Simulation summary

amine-functionalized monoclinic HfO₂(001) bearing 3.8 bridging NH₂ and 3.8 bridging OH groups per square nanometer, reaction O-H* + Ru(EtCp)2 → O-Ru(EtCp)* + EtCpH (Ru(EtCp)2 = bis(ethylcyclopentadienyl)ruthenium), 1.06 nm² cell, gas at 10 Pa by transition-state theory on ωB97M-V//r2SCAN+rVV10 (remark: r2SCAN+rVV10 missed its lab check on sticking probabilities; a higher saddle may lie on the way; crowded by its periodic images; the slab has a lower form) => Arrhenius Ea of the reaction from the adsorbed state at 250 °C 2.56 eV, log10 k_fwd (k_fwd in s⁻¹, adsorbed reactant) at 250 °C -11.5, decadic logarithm of the reverse reaction rate constant, k in s⁻¹, at 250 °C 5.7, log10 of the reaction probability at 250 °C -19.7
α-cristobalite SiO₂(101) with a surface OCH₃ density of 4.9 nm⁻², reaction C-H* + RuO4 → C-(RuO4·H)*, 1.63 nm² cell, gas at 10 Pa by transition-state theory on optB88-vdW//r2SCAN+rVV10 (remark: r2SCAN+rVV10 missed its lab check on sticking probabilities) => base-10 logarithm of the per-site net rate in s⁻¹ at 150 °C, assuming no competing reactions -4.9, base-10 logarithm of the per-site net rate in s⁻¹ at 250 °C, assuming no competing reactions -4.1, base-10 logarithm of the per-site net rate in s⁻¹ at 350 °C, assuming no competing reactions -3.5, base-10 logarithm of the per-site net rate in s⁻¹ at 450 °C, assuming no competing reactions -4.0
bare cobalt(0001), reaction RuCpEt(CO)2 → C9H9O2Ru* + H* (by C-H scission; RuCpEt(CO)2 = dicarbonyl(cyclopentadienyl)(ethyl)ruthenium), 0.84 nm² cell, gas at 10 Pa by transition-state theory on rev-vdW-DF2//r2SCAN+rVV10 (remark: this method missed its lab check on sticking probabilities; with estimated vibrations) => Arrhenius Ea of the reaction from the adsorbed state at 250 °C 0.14 eV, log10 k_fwd (k_fwd in s⁻¹, adsorbed reactant) at 250 °C 12.1, decadic logarithm of the reverse reaction rate constant, k in s⁻¹, at 250 °C 10.7, log10 of the reaction probability at 250 °C 0.0
bare W(110), reaction C11H19O2* + H2 → Hthd + H* at a full inhibitor layer of 2,2,6,6-tetramethyl-3,5-heptanedione (enol) (bound by Hthd → C11H19O2* + ½ H2; 1.3 per nm²), 1.48 nm² cell by rev-vdW-DF2//r2SCAN+rVV10 (remark: r2SCAN+rVV10 missed its lab check on layers' densities and losses) => transition-state energy relative to the adsorbed state 0.66 eV, transition-state energy relative to the separated reactants 0.56 eV, largest step barrier relative to a minimum on the path 1.82 eV, adsorbed-product state energy with respect to the isolated reactants 0.16 eV, reaction energy from the separated reactants to the separated products 2.55 eV, byproduct desorption energy, E_des 2.39 eV
bare TiN(100), reaction NiCp2 → Ni(C5H5)* + C5H5* (NiCp2 = bis(cyclopentadienyl)nickel) at a full inhibitor layer of aniline (bound by aniline → C6H6N* + ½ H2; 4.5 per nm²), less one molecule per cell,, 1.78 nm² cell by optB88-vdW//r2SCAN+rVV10 (remark: not checked against measurements; from a constrained structure, not a true saddle) => transition-state energy relative to the separated reactants 2.61 eV, transition-state energy relative to the adsorbed state 3.46 eV, change in transition-state energy due to the inhibitor (inhibited − uninhibited, most favorable site on each) 4.33 eV
amorphous Si3N4 with 4.3 NH2 and 4.3 NH per nm², carrying the product of CoCp(CO)2 → Co(C5H5)(CO)* + CO, reaction Co(C5H5)(CO)* + H2 → CoH(C5H5)(CO)* + H* (with that H on an atom that held the fragment), 1.16 nm² cell by optB88-vdW//r2SCAN+rVV10 (remark: not checked against measurements; its edge-sharing tetrahedra may be unusually reactive; one patch of a glass that a learned potential made; other bonds change too; the path runs on past a lower product; the precursor's own reaction is doubtful; the slab has a lower form) => adsorbed-product state energy with respect to the isolated reactants 0.21 eV
amorphous Al₂O₃ surface with an OH density of 7.2 nm⁻², reaction O-[C6H12BO2]* + MoO2Cl2 → O-MoO2Cl* + [C6H12BO2]Cl at a full inhibitor layer of pinacolborane (bound by HBpin + H* → BC6H12O2* + H2; 2.7 per nm²), 1.11 nm² cell by r2SCAN+rVV10 (remark: not checked against measurements; one patch of a glass that a learned potential made; the slab has a lower form) => adsorbed-product state energy with respect to the isolated reactants 0.00 eV, reaction energy from the separated reactants to the separated products 0.56 eV
wurtzite CoO(0001) with 5.7 bridging OH per nm² (a model of cobalt's native oxide), MoCl5 adsorbed on a full inhibitor layer of butylphosphonic acid (bound by BuPO3H2 → PC4H10O3* + H*; 2.8 per nm²), less one molecule per cell,, 1.40 nm² cell, gas at 10 Pa by transition-state theory on rev-vdW-DF2//r2SCAN+rVV10 (remark: not checked against measurements; its electronic state is in doubt; this method nearly closes the oxide's gap; with estimated vibrations) => log10 θeq of the intact molecule at 400 °C, neglecting reactions -1.9
amorphous MoO3 with 4.1 OH per nm² (a model of molybdenum's native oxide), carrying the product of O-H* + MoO2Br2 → O-MoO2Br* + HBr, H2 adsorbed, 1.46 nm² cell, gas at 10 Pa by transition-state theory on optB88-vdW//r2SCAN+rVV10 (remark: not checked against measurements; one patch of a glass that a learned potential made; the precursor's own reaction is doubtful) => log10 θeq of the intact molecule at 250 °C, neglecting reactions -6.8
bare copper(111), reaction C6H5S* + H2 → PhSH + H* at a full inhibitor layer of benzenethiol (bound by PhSH → C6H5S* + ½ H2; 5.4 per nm²), 1.48 nm² cell, gas at 10 Pa by transition-state theory on r2SCAN+rVV10 (remark: this method missed its lab check on layers' densities and losses; a higher saddle may lie on the way; may be too slow, as its settled product isn't used; the loss may only thin the layer) => base-10 logarithm of the per-site net rate in s⁻¹ at 150 °C, assuming no competing reactions -7.7, base-10 logarithm of the per-site net rate in s⁻¹ at 250 °C, assuming no competing reactions -5.6, base-10 logarithm of the per-site net rate in s⁻¹ at 350 °C, assuming no competing reactions -4.2, base-10 logarithm of the per-site net rate in s⁻¹ at 450 °C, assuming no competing reactions -3.1
bare ruthenium(0001), reaction Al(iBu)3 → Al(iBu)2* + iBu* (Al(iBu)3 = triisobutylaluminium) at a full inhibitor layer of butanethiol (bound by BuSH → C4H9S* + ½ H2; 5.7 per nm²), 1.57 nm² cell, gas at 10 Pa by transition-state theory on optB88-vdW//r2SCAN+rVV10 (remark: not checked against measurements; a surface atom is drawn up, over an unknown barrier; from a constrained structure, not a true saddle; the top may be a constrained point on the way into the layer; with estimated vibrations) => log10 k_fwd (k_fwd in s⁻¹, adsorbed reactant) at 250 °C -55.1
bare cubic TaN(100), distorted, reaction Hf(NEtMe)4 → C12H31HfN4* + H* (by C-H scission, on the surface's metal atoms; Hf(NEtMe)4 = tetrakis(ethylmethylamido)hafnium), 1.54 nm² cell by optB88-vdW//r2SCAN+rVV10 (remark: r2SCAN+rVV10 missed its lab check on barriers; a structure isn't fully relaxed; its electronic state is in doubt; the ideal slab's distortion is peculiar to this cell) => transition-state energy relative to the adsorbed state 1.16 eV, transition-state energy relative to the separated reactants -2.27 eV
amorphous Ta₂O₅ surface with an OH density of 4.7 nm⁻², reaction Mo(MeCp)(CO)2(NO) → Mo(CO)2(NO)* + MeCp* (Mo(MeCp)(CO)2(NO) = dicarbonyl(methylcyclopentadienyl)(nitrosyl)molybdenum), 1.27 nm² cell, gas at 10 Pa by transition-state theory on rev-vdW-DF2//r2SCAN+rVV10 (remark: this method missed its lab check on sticking probabilities; one patch of a glass that a learned potential made; the product can fall back, so it assumes a further step that takes 1 s; the saddle may be that of another motion; the slab has a lower form; with estimated vibrations) => base-10 logarithm of the per-site net rate in s⁻¹ at 150 °C, assuming no competing reactions -13.0, base-10 logarithm of the per-site net rate in s⁻¹ at 250 °C, assuming no competing reactions -13.4, base-10 logarithm of the per-site net rate in s⁻¹ at 350 °C, assuming no competing reactions -13.6, base-10 logarithm of the per-site net rate in s⁻¹ at 450 °C, assuming no competing reactions -13.8
AlN(0001), with NH2 on three in four of the top Al atoms and NH3 on the rest, carrying the product of N-H* + Ru(EtCp)(dmpd) → N-Ru(EtCp)* + Hdmpd, reaction Ru(EtCp)* + H2 → RuH* + EtCpH, 1.00 nm² cell by rev-vdW-DF2//r2SCAN+rVV10 (remark: not checked against measurements; a structure isn't fully relaxed; the polar slab has an unscreened field; the precursor's own reaction is doubtful) => reaction energy from the separated reactants to the separated products 3.14 eV, byproduct desorption energy, E_des 2.20 eV
2×1 reconstruction of the Si₀.₅Ge₀.₅ (100) surface terminated with one hydrogen per dimerized atom, reaction Si-H* + Ru(dmbd)(CO)3 → Si-Ru(CO)3(dmbd·H)* (Ru(dmbd)(CO)3 = tricarbonyl(2,3-dimethylbutadiene)ruthenium), 1.22 nm² cell, gas at 10 Pa by transition-state theory on optB88-vdW//r2SCAN+rVV10 (remark: r2SCAN+rVV10 missed its lab check on sticking probabilities; one random arrangement of the alloy; the product can fall back, so it assumes a further step that takes 1 s; the saddle may be that of another motion; with estimated vibrations) => base-10 logarithm of the per-site net rate in s⁻¹ at 150 °C, assuming no competing reactions -10.1, base-10 logarithm of the per-site net rate in s⁻¹ at 250 °C, assuming no competing reactions -10.8, base-10 logarithm of the per-site net rate in s⁻¹ at 350 °C, assuming no competing reactions -11.2, base-10 logarithm of the per-site net rate in s⁻¹ at 450 °C, assuming no competing reactions -11.6
bare tetragonal W2N(001), of the β-Mo2N type, reaction MoCl5 → MoCl3* + Cl* + Cl* (in which further bonds part too), 1.46 nm² cell by optB88-vdW//r2SCAN+rVV10 (remark: r2SCAN+rVV10 missed its lab check on barriers; its electronic state is in doubt; the slab has a lower form) => transition-state energy relative to the adsorbed state 0.38 eV, transition-state energy relative to the separated reactants -6.74 eV
OH-terminated disordered RuO₂ layer on Ru(0001) at 3.8 OH/nm², modelling native ruthenium oxide, reaction Hf(NEtMe)4 → C12H31HfN4* + H* (by C-H scission; Hf(NEtMe)4 = tetrakis(ethylmethylamido)hafnium), 1.57 nm² cell, gas at 10 Pa by transition-state theory on rev-vdW-DF2//r2SCAN+rVV10 (remark: this method missed its lab check on sticking probabilities; a lower, reacted state exists; a structure isn't fully relaxed; includes a change of the surface's moments; includes a rearrangement of the surface; its electronic state is in doubt; one patch of a glass that a learned potential made; the product can fall back, so it assumes a further step that takes 1 s) => base-10 logarithm of the per-site net rate in s⁻¹ at 150 °C, assuming no competing reactions 1.5, base-10 logarithm of the per-site net rate in s⁻¹ at 250 °C, assuming no competing reactions 1.0, base-10 logarithm of the per-site net rate in s⁻¹ at 350 °C, assuming no competing reactions -1.7, base-10 logarithm of the per-site net rate in s⁻¹ at 450 °C, assuming no competing reactions -4.0